[transition-state theory on r2SCAN+rVV10] amorphous HfO2 with 6.7 OH per nm², reaction C2H5O* + H2 → EtOH + H* at a full inhibitor layer of ethanol (bound by EtOH + OH* → C2H5O* + H2O; 5.9 per nm²), 1.19 nm² cell, gas at 10 Pa (remark: this method missed its lab check on layers' densities and losses; one patch of a glass that a learned potential made; the reference surface relaxed to a lower form): Arrhenius E_a of the reaction from the adsorbed state at 250 °C = 1.14 eV, log₁₀ of the Arrhenius prefactor for the surface reaction starting from the adsorbed state, in s⁻¹, at 250 °C = 11.7, log10 of the rate constant from the adsorbed state in s⁻¹ at 250 °C = 0.7, log10(k_rev/s⁻¹) at 250 °C = 12.5, −k_B d ln k_des/d(1/T) of the gaseous product at 250 °C = 0.62 eV, log10 A (s⁻¹) for desorption of the gaseous product at 250 °C = 17.3
[transition-state theory on HSE06-D3(BJ)//r2SCAN+rVV10] amorphous SiO2 with 4.1 OH per nm², reaction [C2H2N3]* + Ru(EtCp)2 → EtCp* + [C2H2N3]Ru(EtCp) (Ru(EtCp)2 = bis(ethylcyclopentadienyl)ruthenium) at a full inhibitor layer of 1,2,4-triazole (bound by triazole + OH* → C2H2N3* + H2O; 3.4 per nm²), 1.45 nm² cell, gas at 10 Pa (remark: not checked against measurements; a higher saddle may lie on the way; from a constrained structure, not a true saddle; one patch of a glass that a learned potential made; the slab has a lower form; with estimated vibrations): Arrhenius E_a of the reaction from the adsorbed state at 250 °C = 3.41 eV, log10 of the rate constant from the adsorbed state in s⁻¹ at 250 °C = -21.8, log10 γ (γ = reaction probability per collision) at 250 °C = -33.2
[transition-state theory on ωB97M-V//r2SCAN+rVV10] amorphous Ta₂O₅ with 4.7×10¹⁴ OH/cm², reaction O-H* + Mo(cht)(CO)3 → O-Mo(CO)3(cht·H)* (Mo(cht)(CO)3 = tricarbonyl(cycloheptatriene)molybdenum), in-plane cell area 1.27 nm², pressure of the gas 10 Pa (remark: r2SCAN+rVV10 missed its lab check on sticking probabilities; one patch of a glass that a learned potential made; the saddle may be that of another motion; the slab has a lower form; with estimated vibrations): Arrhenius E_a of the reaction from the adsorbed state at 250 °C = 1.62 eV, log10 of the rate constant from the adsorbed state in s⁻¹ at 250 °C = -2.8, log10(k_rev/s⁻¹) at 250 °C = 1.6, log10 of the forward rate per site in s⁻¹ at 250 °C, ignoring the reverse reaction = -4.7
[transition-state theory on r2SCAN+rVV10] bare TiN(100), reaction Mo(NtBu)2(NMe2)2 → Mo(NtBu)2(NMe2)* + NMe2* (Mo(NtBu)2(NMe2)2 = bis(tert-butylimido)bis(dimethylamido)molybdenum), 1.78 nm² cell, gas at 10 Pa (remark: this method missed its lab check on sticking probabilities): Arrhenius E_a of the reaction from the adsorbed state at 250 °C = 1.31 eV, log₁₀ of the Arrhenius prefactor for the surface reaction starting from the adsorbed state, in s⁻¹, at 250 °C = 13.6, log10 of the rate constant from the adsorbed state in s⁻¹ at 250 °C = 0.9, log10(k_rev/s⁻¹) at 250 °C = 0.6, log10 of the forward rate per site in s⁻¹ at 250 °C, ignoring the reverse reaction = 0.9
[transition-state theory on optB88-vdW//r2SCAN+rVV10] clean Ru(0001), reaction HfCl4 → HfCl3* + Cl* at a full inhibitor layer of trimethylamine (bound by NMe3 → C3H8N* + ½ H2; 3.2 per nm²), less one molecule per cell,, in-plane cell area 1.57 nm², pressure of the gas 10 Pa (remark: not checked against measurements; with estimated vibrations): Arrhenius E_a of the reaction from the adsorbed state at 250 °C = 0.47 eV, log10 of the rate constant from the adsorbed state in s⁻¹ at 250 °C = 8.6, log10(k_rev/s⁻¹) at 250 °C = 10.0, log10 of the forward rate per site in s⁻¹ at 250 °C, ignoring the reverse reaction = 4.1
[transition-state theory on rev-vdW-DF2//r2SCAN+rVV10] clean W(110), reaction HfCl4 → HfCl3* + Cl* at a full inhibitor layer of pyridine (bound by pyridine → C5H4N* + ½ H2; 4.7 per nm²), less one molecule per cell,, in-plane cell area 1.48 nm², pressure of the gas 10 Pa (remark: not checked against measurements; a higher saddle may lie on the way; the inhibitors move aside, over an unknown barrier; with estimated vibrations): Arrhenius E_a of the reaction from the adsorbed state at 250 °C = 1.70 eV, log10 of the rate constant from the adsorbed state in s⁻¹ at 250 °C = -3.3, log10(k_rev/s⁻¹) at 250 °C = 10.3, log10 of the forward rate per site in s⁻¹ at 250 °C, ignoring the reverse reaction = -3.3
[transition-state theory on r2SCAN+rVV10] amorphous Al₂O₃ with 7.2×10¹⁴ OH/cm², reaction [C2H5S]* + MoCl5 → Cl* + [C2H5S]MoCl4 at a full inhibitor layer of ethanethiol (bound by EtSH + OH* → C2H5S* + H2O; 4.5 per nm²), in-plane cell area 1.11 nm², pressure of the gas 10 Pa (remark: not checked against measurements; from a constrained structure, not a true saddle; one patch of a glass that a learned potential made; the slab has a lower form; with estimated vibrations): Arrhenius E_a of the reaction from the adsorbed state at 400 °C = 0.36 eV, log₁₀ of the Arrhenius prefactor for the surface reaction starting from the adsorbed state, in s⁻¹, at 400 °C = 13.2, log10 of the rate constant from the adsorbed state in s⁻¹ at 400 °C = 10.5, log10(k_rev/s⁻¹) at 400 °C = 10.4, log10 γ (γ = reaction probability per collision) at 400 °C = -0.8
[transition-state theory on r2SCAN+rVV10] a-Si₃N₄ with an areal density of 4.3 per nm² for NH₂ and 4.3 per nm² for NH, reaction [C6H4N3]* + Mo(CO)6 → [C6H4N3]Mo(CO)5* + CO at a full inhibitor layer of benzotriazole (bound by benzotriazole + NH2* → C6H4N3* + NH3; 3.4 per nm²), in-plane cell area 1.16 nm², pressure of the gas 10 Pa (remark: not checked against measurements; its edge-sharing tetrahedra may be unusually reactive; one patch of a glass that a learned potential made; other bonds change too; the slab has a lower form; with estimated vibrations): Arrhenius E_a of the reaction from the adsorbed state at 250 °C = 1.70 eV, log₁₀ of the Arrhenius prefactor for the surface reaction starting from the adsorbed state, in s⁻¹, at 250 °C = 12.2, log10 of the rate constant from the adsorbed state in s⁻¹ at 250 °C = -4.2, log10(k_rev/s⁻¹) at 250 °C = 7.9, log10 γ (γ = reaction probability per collision) at 250 °C = -15.5
[transition-state theory on optB88-vdW//r2SCAN+rVV10] hydroxylated m-ZrO₂(1̄11), bridging OH coverage 4.5 nm⁻², reaction O-H* + Ru(EtCp)2 → O-Ru(EtCp)* + EtCpH (Ru(EtCp)2 = bis(ethylcyclopentadienyl)ruthenium) at a full inhibitor layer of bis(dimethylamino)dimethylsilane (bound by SiMe2(NMe2)2 + H* → SiC4H12N* + C2H7N; 2.3 per nm²), less one molecule per cell,, in-plane cell area 1.33 nm², pressure of the gas 10 Pa (remark: not checked against measurements; with estimated vibrations): Arrhenius E_a of the reaction from the adsorbed state at 250 °C = 2.53 eV, log10 of the rate constant from the adsorbed state in s⁻¹ at 250 °C = -11.9, log10(k_rev/s⁻¹) at 250 °C = 5.0, log10 γ (γ = reaction probability per collision) at 250 °C = -17.8
[transition-state theory on rev-vdW-DF2//r2SCAN+rVV10] bare Cu(111), reaction [C5H7O2]* + Hf(NEtMe)4 → NEtMe* + [C5H7O2]Hf(NEtMe)3* (Hf(NEtMe)4 = tetrakis(ethylmethylamido)hafnium) at a full inhibitor layer of acetylacetone (enol) (bound by Hacac → C5H7O2* + ½ H2; 2.7 per nm²), less one molecule per cell,, 1.48 nm² cell, gas at 10 Pa (remark: not checked against measurements; from a constrained structure, not a true saddle; with estimated vibrations): Arrhenius E_a of the reaction from the adsorbed state at 250 °C = 0.09 eV, log10 of the rate constant from the adsorbed state in s⁻¹ at 250 °C = 11.6, log10 of the forward rate per site in s⁻¹ at 250 °C, ignoring the reverse reaction = 3.3
[transition-state theory on optB88-vdW//r2SCAN+rVV10] amorphous TiO₂ with 4.1×10¹⁴ OH/cm², reaction O-H* + MoCl5 → O-MoCl4* + HCl at a full inhibitor layer of bis(dimethylamino)dimethylsilane (bound by SiMe2(NMe2)2 + H* → SiC4H12N* + C2H7N; 2.0 per nm²), in-plane cell area 1.46 nm², pressure of the gas 10 Pa (remark: not checked against measurements; one patch of a glass that a learned potential made; the adsorbed precursor is ionized, so this holds only at about one per cell; with estimated vibrations): Arrhenius E_a of the reaction from the adsorbed state at 400 °C = 0.55 eV, log10 of the rate constant from the adsorbed state in s⁻¹ at 400 °C = 8.4